Simulation summary

[PET-OMat-S (machine-learned potential)] BaCaSb (P4/nmm) (remark: without LO-TO splitting): maximum zone-center phonon frequency (no LO-TO splitting) = 194 1/cm
[LDA] LaYO3 (P2/m): enthalpy of formation = -3.9 eV/atom
[r²SCAN] Al2TeSe4 (I4/m), -1% (001) biaxial strain: out-of-plane strain ε_⊥ for the (001) orientation = 0.292 %
[PET-OMAD-S+D3(BJ) (machine-learned potential)] HfTa2O7 (Pa-3): polycrystalline longitudinal sound velocity = 3.696 km s⁻¹, polycrystalline transverse sound velocity = 2.083 km s⁻¹, θ_D from the mean sound velocity = 258.2 K
[r²SCAN] MgZn4SSe4 (R3m) (remark: without LO-TO splitting): maximum zone-center phonon frequency (no LO-TO splitting) = 339 1/cm
[HSE06] B2Ga2Al3As7 (R3m): theoretical direct gap E_g,dir = 0.994 eV
[vdW-DF3-opt2] InMoO4F (C2/m), P = 1.5 GPa: theoretical bandgap = 3.7 eV
[EAM (force field)] CoCu2 (P-3m1): cell volume per atom = 12 Å3/atom